First-principles data

1. Ba4CdSnAs4 in Cm: LDA (remark: doubtful: it includes the strain energy of another functional's geometry) excess enthalpy over a mechanical mixture of Cmc21 Ba2CdAs2 and Cmc21 Ba2SnAs2 44.38 meV/atom